Simulation summary

We ran hybrid DFT (HSE06) on ZrTiBr6 (space group P-1) and found that its size of the largest magnetic moment inside any titanium atomic sphere is 1.38 Bohr magnetons.

We ran r2SCAN+rVV10 on La3SbN (space group P63/mmc) and found that its interband ε_2 at 3 eV is 8.6 and its interband ε_2 at 5 eV is 10.

We ran DFT (r2SCAN) on Mg2GaSi (space group Amm2) and found that its interband ε_2 at 0.5 eV is 2.1, its interband ε_2 at 0.75 eV is 5.3, its interband ε_2 at 1 eV is 8.3, its interband ε_2 at 1.25 eV is 8.6, its interband ε_2 at 1.5 eV is 8.0 and its interband ε_2 at 2 eV is 13.

When manganese ditelluride (space group Pnnm, no. 58) is calculated with DFT (r2SCAN), the electric field gradient V_zz at Mn is 0.91 ×10²¹ V/m², the (V_xx − V_yy)/V_zz at the Mn site is 0.53, the size of the Mn NMR quadrupolar coupling C_Q is 7.29 MHz, the frequency of the uppermost Mn NQR line is 2.08 MHz, the electric field gradient V_zz at Te is 66.1 ×10²¹ V/m² and the (V_xx − V_yy)/V_zz at the Te site is 0.13.

When Sc4GeSiC2 (space group P-6m2) is calculated with DFT (r2SCAN), the bandwidth of hyperbolic dispersion is 0.69 eV and the mean imaginary part of the interband dielectric function from 800 to 2500 nm is 6.9.

When PdWNb2 (space group Cmmm, no. 65) is calculated with DFT (r2SCAN), the volume is 16.5 A^3/atom.

We ran DFT (r2SCAN) on TiHfSi2As2 (space group P4mm, no. 99) and found that its mean imaginary part of the interband dielectric function from 800 to 2500 nm is 17.

We ran r2SCAN+rVV10 on ordered Mg0.75Hg0.25Br2 (space group R-3m, no. 166) and found that its electron mass m* in the basal (ab) plane is 0.33 m0 and its c-axis electron effective mass is 0.53 m0.

We ran DFT (r2SCAN) on PtEu2Si3 (space group P6/mmm, no. 191) and found that its 450 nm reflectance is 41 %, its 550 nm reflectance is 39 %, its 633 nm reflectance is 38 % and its 650 nm reflectance is 38 %.

When InCo3B (space group Pm-3m, no. 221) is calculated with DFT (r2SCAN), the interband ε_2 at 3 eV is 11 and the interband ε_2 at 5 eV is 10.

When CeCuGe (space group P63/mmc) is calculated with DFT (r2SCAN), the density is 7.22 g/cm3.

When Ir3Co7 (space group C2/m, no. 12) is calculated with DFT (r2SCAN), the volume is 12.2 A^3/atom.